formula & system & functional & remark & excess specific resistance relative to the clean boundary [fΩ m²] & Sharvin-corrected specific resistance [fΩ m²] & R̄ [%] & area-normalised Landauer conductance, G/A [×10¹⁵ S/m²] \\
\hline
bcc Mo Σ3(110) twist GB with Al solute & dopant on Mo site, 4.75 dopant atoms/nm² & PBEsol + Landauer transport & the same calculation in r2SCAN missed its lab check on pure metals' clean boundaries; the solute hardly binds there; the solute's site lies off the boundary plane; may not be converged & 0.343 & 1.08 & 56.5 & 0.5212 \\
interstitial hydrogen impurity at the [010]-axis (101) symmetric tilt boundary in θ-CuAl2 & GB solute coverage = 1.08 atoms nm⁻² & PBEsol + Landauer transport & the same calculation in r2SCAN missed its lab check on pure metals' clean boundaries; a lower structure of the clean boundary exists & 0.048 & 0.686 & 41.0 & 0.5968 \\